DFT results

Crystal  Symmetry  Case  Theory  Remark  Result
boron phosphide (BP)  -  slab cut parallel to the (110) plane, t ≈ 10 Å, outermost P atoms replaced with As  GGA-PBE  -  mean distance to the nearest neighbour 1.944 Å; height between the outermost atoms 8.670 Å; distance from a replaced site to the nearest atom of the rest of the film 2.005 Å
(10-10)-oriented layered hexagonal aluminum nitride surface  -  thickness t = 8.6 Å  GGA-PBE  -  mean distance to the nearest neighbour 1.896 Å; distance between the film's outermost nuclei 6.771 Å; shortest distance between two atoms 1.875 Å
CdO  F-43m  (110) surface, 7.3 Å film  GGA-PBE  -  mean distance to the nearest neighbour 2.147 Å; distance between the film's outermost nuclei 5.465 Å; shortest distance between two atoms 2.095 Å
(10-11)-oriented Li2N2Sn surface  #164  thickness t = 7.5 Å  GGA-PBEsol  -  mean distance to the nearest neighbour 1.941 Å; distance between the film's outermost nuclei 8.838 Å; shortest distance between two atoms 1.821 Å
(11-20)-oriented Mo3N4W surface  #187  thickness t = 4.3 Å  GGA-PBEsol  -  mean distance to the nearest neighbour 2.055 Å; distance between the film's outermost nuclei 2.696 Å; shortest distance between two atoms 2.017 Å
Ni3Ge2  P-6m2  (11-20) surface, 7.7 Å film  GGA-PBEsol  -  mean distance to the nearest neighbour 2.338 Å; distance between the film's outermost nuclei 6.120 Å; shortest distance between two atoms 2.215 Å
hexagonal Na3P  P63/mmc  (0001) surface, 13.3 Å film  GGA-PBE  -  mean distance to the nearest neighbour 2.900 Å; distance between the film's outermost nuclei 11.69 Å; shortest distance between two atoms 2.869 Å
GaO3Sc  #156  ultrathin sheet, 4 layers thick  PBE+D3(BJ)  -  mean distance to the nearest neighbour 1.917 Å; height between the outermost atoms 25.03 Å; mean spacing of the layers 6.841 Å
lutetium tantalate (LuTaO4)  #7  (010) surface, thickness t = 10.1 Å  LDA  -  mean distance to the nearest neighbour 1.956 Å; distance between the film's outermost nuclei 9.494 Å; shortest distance between two atoms 1.834 Å
boron arsenide (BAs)  #42  ultrathin sheet, 2 layers thick  rVV10  -  mean distance to the nearest neighbour 1.968 Å
(10-10)-oriented h-BN-type magnesium oxide surface  -  thickness t = 18.3 Å  GGA-PBE  -  mean distance to the nearest neighbour 2.016 Å; distance between the film's outermost nuclei 16.20 Å; shortest distance between two atoms 1.977 Å
(11-20)-oriented N2NbTa surface  #187  thickness t = 7.4 Å  GGA-PBE  -  mean distance to the nearest neighbour 2.147 Å; distance between the film's outermost nuclei 5.740 Å; shortest distance between two atoms 2.049 Å
WMoO6  Pm  sheet, 2 layers  rVV10  -  mean distance to the nearest neighbour 1.791 Å; height between the outermost atoms 13.57 Å; mean spacing of the layers 7.149 Å
(10-10)-oriented hexagonal gallium phosphide surface  -  thickness t = 6.7 Å  GGA-PBE  -  mean distance to the nearest neighbour 2.324 Å; distance between the film's outermost nuclei 4.956 Å; shortest distance between two atoms 2.284 Å
(100)-oriented Mo2Nb2W surface  #12  thickness t = 19.5 Å  GGA-PBEsol  -  mean distance to the nearest neighbour 2.679 Å; distance between the film's outermost nuclei 17.93 Å; shortest distance between two atoms 2.580 Å
(100)-oriented Al2InP3 surface  #36  thickness t = 6.0 Å  GGA-PBE  -  mean distance to the nearest neighbour 2.374 Å; distance between the film's outermost nuclei 4.556 Å; shortest distance between two atoms 2.315 Å
(010)-oriented AgAl3TaTi surface  #38  thickness t = 4.0 Å  GGA-PBE  -  mean distance to the nearest neighbour 2.736 Å; distance between the film's outermost nuclei 2.369 Å; shortest distance between two atoms 2.663 Å
(110)-oriented chalcopyrite copper indium diselenide surface  -  thickness t = 4.1 Å  GGA-PBE  -  mean distance to the nearest neighbour 2.458 Å; distance between the film's outermost nuclei 2.703 Å; shortest distance between two atoms 2.352 Å
In4S2SeTe  #8  ultrathin sheet, 2 layers thick  PBE+D3(BJ)  -  mean distance to the nearest neighbour 2.597 Å; height between the outermost atoms 14.09 Å; mean spacing of the layers 8.454 Å
thallium bismuth telluride (TlBiTe2)  #166  (11-20) surface, thickness t = 6.7 Å  GGA-PBEsol  -  mean distance to the nearest neighbour 3.127 Å; distance between the film's outermost nuclei 4.576 Å; shortest distance between two atoms 3.032 Å
BiSb3S3Te3  Cm  sheet, 2 layers  PBE+D3(BJ)  -  mean distance to the nearest neighbour 2.843 Å; height between the outermost atoms 16.84 Å; mean spacing of the layers 9.648 Å
(10-10)-oriented CuMn surface  #166  thickness t = 4.9 Å  GGA-PBEsol  doubtful  mean distance to the nearest neighbour 2.332 Å; distance between the film's outermost nuclei 4.186 Å; shortest distance between two atoms 2.224 Å
(001)-oriented GeO4Si surface  #4  thickness t = 14.1 Å  GGA-PBEsol  -  mean distance to the nearest neighbour 1.646 Å; distance between the film's outermost nuclei 13.68 Å; shortest distance between two atoms 1.619 Å
(11-20)-oriented BInP2 surface  #160  thickness t = 5.5 Å  GGA-PBE  -  mean distance to the nearest neighbour 2.087 Å; distance between the film's outermost nuclei 4.372 Å; shortest distance between two atoms 1.912 Å